O vacancy with added 2 H near the interface of amorphous Al2O3 on ZnO(11-20), 0.5 Å from interface 1 on the amorphous Al2O3 side | DFT-HSE06 (remark: one site in one model) | net spin moment, q = 0 0.00 Bohr magnetons
the reaction SiCl2* → SiCl* + Cl* on Si-terminated Mo3Si(110) precovered with 8.9 C per nm², 1.35 nm² cell | harmonic transition-state theory on RPBE//rev-vdW-DF2 (remark: the saddle has no imaginary mode on a rigid slab; the surface itself rearranges; may include a further rebuilding of the surface; any barrier to entering the layer is left out) | log10 of the reactive sticking probability at 300 °C, assuming no blocking by the layer 0.0
a-InGaO (In:Ga = 2:1), In atom (bonded to 5 O; 2.72 Å from the defect) at an O vacancy (charge 0; the missing O was bonded to 4 In; nearest metals In at 1.8 Å, In at 2.1 Å, In at 2.3 Å, In at 2.7 Å and Ga at 3.7 Å) | HSE06 on r²SCAN geometries (remark: such values missed their lab check, which had only other elements; a learned potential made the glass) | ¹¹⁵In quadrupole coupling C_Q (eQV_zz/h) -409 MHz
reconstructed SiO2 (α-cristobalite) (101) with NH2, after adsorbing 4.9 HF per nm², removal of one surface atom as H2O(g), surface unit cell of 1.63 nm² | r²SCAN+rVV10 (remark: not checked against measurements; an upper bound; the surface is metastable, as it has a lower form) | removal energy at the easiest site found, with any ligands taken from the surface 4.17 eV
monoclinic HfO2 (space group P21/c), N on O's site next to Sn on Hf's site, charge 0, spin 1/2, on the O site with 3 Hf at a mean 2.08 Å, about C1 symmetry, nucleus: Hf with 6 O at 2.04 to 2.25 Å and 1 N at 2.19 Å, 2.19 Å from the atom with the most spin | DFT-HSE06 (remark: this charge is never the stable one; the isotropic part lacks core polarization) | principal component of A(¹⁷⁷Hf) with the smallest absolute value -21.4 MHz | ¹⁷⁷Hf A-tensor eigenvalue of intermediate magnitude -21.6 MHz | ¹⁷⁷Hf HFC principal value A_ii (greatest in magnitude) -23.8 MHz
fluorine-doped silicate glass (SiOF) with 7 at% F (Si36F8O68 supercell), reaction Si-O + HBr → Si-Br + H-O of one molecule with one Si-O bond, lowest of all such bonds tested | r²SCAN on r²SCAN+rVV10 geometries (remark: barely checked against measurements; the glass is a bond-switching model; probably about 0.2 eV too low, to judge by coupled cluster on molecules) | E_TS (vs. free gas + empty glass) 1.27 eV
3C-GaP, substitutional Sn on the P site (Sn_P), charge 0, spin 1/2, about C1 symmetry, nucleus: P with 4 Ga at 2.33 to 2.37 Å, 3.97 Å from the atom with the most spin | DD-PBE0 on HSE06 geometries (remark: the isotropic part lacks core polarization) | isotropic hfcc a(³¹P) 19.3 MHz | b(³¹P) (A∥ = a + 2b) 13.2 MHz
cubic Y2O3 (space group Ia-3, No. 206), pair made of a H interstitial defect and an O self-interstitial (H_i–O_i), charge -1, C1 symmetry, local vibrational mode: the 2nd highest of 5, a bend or wag of H across its bond to O | DFT-r2SCAN | deuterium isotopic shift Δν in the harmonic approximation (D substituted for the defect H) -488.8 cm⁻¹ | harmonic frequency ratio r = ω(H)/ω(D) for deuterium substitution of the defect's hydrogen 1.409
cubic cadmium selenide CdSe (space group F-43m, No. 216), tensile loading in the [111] direction, uniaxial stress state | DFT-r2SCAN | lateral strain ε_lat normal to the plane containing the load axis and [1-10] at 1% longitudinal tensile strain -0.3 % | lateral strain ε_lat normal to the plane containing the load axis and [1-10] at 2.5% longitudinal tensile strain -0.8 % | lateral strain ε_lat normal to the plane containing the load axis and [1-10] at 5% longitudinal tensile strain -1.5 % | lateral strain ε_lat normal to the plane containing the load axis and [1-10] at 7.5% longitudinal tensile strain -2.1 % | lateral strain ε_lat normal to the plane containing the load axis and [1-10] at 10% longitudinal tensile strain -2.7 % | lateral strain ε_lat normal to the plane containing the load axis and [1-10] at 12.5% longitudinal tensile strain -3.2 %
a-InZnO (In:Zn = 1:2), Zn atom (bonded to 4 O; 3.92 Å from the defect) at an O vacancy holding one H (charge +1; as H on metal; the missing O was bonded to 4 Zn; nearest metals Zn at 1.9 Å, Zn at 1.9 Å, Zn at 2.0 Å, Zn at 2.5 Å and Zn at 3.5 Å) | DFT-r2SCAN (remark: not checked against measurements; a learned potential made the glass; without the cell's charged background, about 0.2 eV higher per unit of positive charge; with the core hole its sign may differ) | initial-state Zn 1s core-level binding energy shift relative to the Zn average in the defect-free film -0.25 eV | Zn 1s BE shift (initial state only, same atom, defective minus pristine) -0.04 eV
bare monoclinic WO3(001), ordered monolayer of the carboxylic acid C8H8O2 (R-COOH → RCOO* + H*, R = benzyl, H* on a surface anion), 3.69 molecules per nm², 2 per cell | rev-vdW-DF2 (remark: this kind of calculation missed its lab check; such tilts were far too large; protons moved, so the layer isn't quite the equation's product) | average inclination of the tails to the substrate normal 34 deg
an O dangling bond (backed by one Si) near the interface of SiO2 on Si0.5Ge0.5(001) strained to Si, 5.3 Å into the amorphous SiO2 from interface 1, total charge 0, reaction: O-H + H′2 → O-H′ + HH′ | RPBE (remark: one path at one site in one model; the reactants have a lower arrangement; the same calculation in HSE06 missed its lab check) | E_IS − [E(neutral passivated site) + E(H2, gas)] 0.38 eV
mono-Cl-terminated Ge(100)-(2×1) (one Cl bonded to each dimer atom), etch step (*Ge)GeCl3 + Br(g) → *Ge• + GeBrCl3(g) (Br• breaking the last Ge-Ge back bond; once the site has reacted with 2 Cl2), surface unit cell of 1.28 nm² | rev-vdW-DF2//r²SCAN+rVV10 (remark: not checked against measurements; includes the strain of a crowded layer; without the halogen atom's spin-orbit coupling) | adsorption energy of the reactant in the initial state, negative when bound -0.36 eV | reaction energy from the separated reactants to the separated products -2.66 eV | reaction energy from the separated reactants to the adsorbed products, before desorption -2.98 eV
fluorine-on-oxygen substitutional defect in amorphous indium-gallium-zinc oxide (In:Ga:Zn molar ratio of 1:3:2), O site originally coordinated by Ga (1.84 Å), Zn (1.88 Å) and In (2.22 Å) | HSE06 (relaxed in HSE06) (remark: a learned potential made the glass; not checked against measurements; one site in one model) | Fermi level, counted upwards from the conduction band minimum, at which the ion takes two electrons and parts into a neutral O vacancy and a distant ion (charge +1) 0.22 eV
SnF4(001), reaction SnBr3* + F* + SiBr4(g) → SnBr4* + SiFBr3(g) at a top Sn atom (originally bonded to 6 F), 1.65 nm² cell | r²SCAN+rVV10 (remark: not checked against measurements; a state may be metastable) | energy change on ligand uptake -0.49 eV
a 3-atom Ru cluster on Si(100)-(2×1), with one Cl on each dimer atom, lowest form found, including any reaction with the surface | rev-vdW-DF2 (remark: the same calculation in r2SCAN+rVV10 missed its lab check; may include a change of the surface itself; an atom lies within the surface; it reacts with the surface, and a lower structure may well be missing) | E_form per atom (vs. bulk metal) 1.09 eV
theta-Al2O3 (space group C2/m), vacancy of Al next to interstitial H, charge +1, spin 3/2, on the Al site with 4 O at a mean 1.77 Å, about Cs symmetry, nucleus: Al with 6 O at 1.85 to 2.01 Å, 1.91 Å from the atom with the most spin, mean of 2 alike | DFT-HSE06 | quadrupole coupling constant C_Q(²⁷Al) 3.43 MHz | electric field gradient asymmetry parameter 0.45 | Voronoi spin population of the atom -0.006 electrons | s-orbital spin population in the atom's PAW sphere -0.003 electrons | p-orbital spin population in the atom's PAW sphere -0.005 electrons | d-orbital spin population in the atom's PAW sphere -0.001 electrons
reaction [CH3][N]1[Si]2[N]([CH3])[C]12[CH3]* → cyclo[C(CH3)(NCH3)N(CH3)Si]* on Ni/Si-terminated NiSi(010) (axes b < a < c) | rev-vdW-DF2 (remark: not checked against measurements; a bond is so stretched that an adsorbate may be little more than its pieces) | energy of reaction with all species adsorbed separately 0.26 eV
zinc-blende ZnS (space group F-43m), Mo on Zn's site, with the pure elements as reservoirs | r²SCAN with HSE06 band edges (remark: not checked against measurements) | formation energy for E_F in the middle of the band gap 3.05 eV | most stable charge state with the Fermi level at midgap 1 e
cubic cobalt silicide CoSi2 (space group Fm-3m, No. 225), substitutional Sb on the Co site (Sb_Co) | DFT-r2SCAN (remark: not checked against measurements) | solution energy of Sb relative to bulk Sb and bulk Co 3.92 eV
SiH(CH3)3/Ir(111) precovered with hfac at a density of 1.9 nm⁻², 1.61 nm² cell, hfac: hexafluoroacetylacetonate | rev-vdW-DF2 | total net Bader charge summed over the adsorbate atoms 0.34 e | adsorbate-induced work function change -0.55 eV | largest harmonic frequency of the adsorbed species 3067 cm⁻¹
NH2- and H-covered (10-10) face of AlN (one NH2 on each topmost aluminum, one H on each topmost nitrogen), etch step *NH + HI(g) → I (held as an anion, near the surface but with no covalent bond to it) + *NH-H (HI splitting its H-I bond), 0.93 nm² supercell | r²SCAN+rVV10 (remark: other bonds change too) | ZPE correction to the reaction energy (separated reactants → product) 0.19 eV
InGaZnO4 (space group P2/m), Hf on In's site next to a vacancy of Ga, with its cations ordered, on the In site with 6 O neighbours at a mean 2.19 Å, net spin 0 μB at charge +2 and 1 μB at charge +1, in a metastable form at charge +2 and +1 | HISS (remark: the same atoms are lower as another defect; the spin is unsure; may be a broken-symmetry spin state; an unsure charge correction; such values missed their lab check) | vertical photoluminescence energy for electron capture at charge +2 1.28 eV | vertical photoionization energy for electron emission from charge state +1 3.94 eV | vertical transition energy for radiative hole capture, initial charge state +1 0.10 eV | vertical photoionization energy for hole emission from charge state +2 2.77 eV
bare Cu(111), one impact of a neutral 25 eV Cl atom, incident along the normal, aimed at a point 0.1 Å from the highest Cu atom, on a line that passes 0.10 Å from Cu at the top and 1.36 Å from Cu 2.1 Å below the top, slab at 0 K, depths below the host's highest atom, negative above it | r²SCAN molecular dynamics (remark: one trajectory, not a mean) | potential energy gain after 504.9 fs 6.29 eV
amorphous InGaZnO_x (In/Ga/Zn molar ratio 1/2/1), O atom (neighbours Ga at 1.83 Å (which has 4 O), Ga at 1.87 Å (4 O), Zn at 1.93 Å (4 O)), pristine, quenched model 7 | r²SCAN ΔSCF (remark: not checked against measurements; a learned potential made the glass) | O 1s chemical shift in binding energy, referenced to the average of all O sites in the defect-free film 0.91 eV
Ni (space group Fm-3m), in tension along [211], other stresses relaxed | DFT-PBEsol | transverse strain along [01-1] at 1% tensile strain -0.4 % | transverse strain along [01-1] at 2.5% tensile strain -0.8 % | transverse strain along [01-1] at 5% tensile strain -1.5 % | transverse strain along [01-1] at 7.5% tensile strain -1.9 %
monoclinic ZrO2, substitutional Y on the Zr site (Y_Zr), N↑ − N↓ equivalent to 2 μB at q = +1 and 1 μB at q = 0, higher-lying local minimum at q = 0 | HISS (remark: the same atoms are lower as another defect; such values missed their lab check) | Franck–Condon relaxation energy in charge state 0 after a vertical transition from charge state +1 1.52 eV
dissociation of adsorbed CH3F into adsorbed CH3 and F on Co(0001) | harmonic transition-state theory on RPBE//rev-vdW-DF2 (remark: the barrier may be too low, as DFT didn't follow the whole path) | log10 of the reverse reaction rate per site in s⁻¹ at unit coverages and 300 °C -1.4 | log10 of the reactive sticking coefficient at 300 °C -11.9
β-Si3N4, pair made of substitutional Al on the Si site and substitutional Mg on the Si site (Al_Si–Mg_Si), charge 0, spin 1/2, about C1 symmetry, nucleus: N with 2 Si at 1.63 to 1.66 Å and 1 Mg at 1.92 Å, 3.07 Å from the atom with the most spin | DFT-HSE06 | p-orbital spin population in the atom's PAW sphere 0.022 electrons
tetragonal Ru2Al3 intermetallic (space group I4/mmm, No. 139), isolated [100] nanowire with a diameter of 0.47 nm, made, 4 atoms per unit cell, composition Al2Ru2 | PBEsol on rescaled r²SCAN geometries (remark: functionals differ widely on its moments) | N(E_F) 1.13 states/(eV atom)
amorphous InGaZnO_x (In/Ga/Zn molar ratio 1/4/1), O atom (bonded to 2 Ga and 1 Zn; 3.20 Å from the defect) at an O vacancy holding one H (charge -1; as H on metal; the missing O was bonded to 1 In, 1 Ga and 1 Zn; nearest metals Ga at 1.7 Å, In at 2.0 Å, Zn at 2.2 Å, Ga at 3.2 Å and Ga at 3.7 Å) | LAK on r²SCAN geometries (remark: such values missed their lab check; a learned potential made the glass; metals trap two of the electrons, and in HSE06 such forms are almost never as stable as charge +1) | electric quadrupole coupling constant C_Q of the O-17 nucleus 5.57 MHz
near-interface In_Si in an a-SiO2/a-InGaZnO4 stack, 2.1 Å into the amorphous SiO2 from interface 1, at a site bonded to 4 O, Fermi level at the VBM of amorphous InGaZnO4, against tetragonal In and Si | DFT-r2SCAN (remark: one site in one model; includes a wider rearrangement of the stack; not converged with the cell's size; its depth differs with its charge; not checked against measurements) | defect formation energy in charge state +1 6.61 eV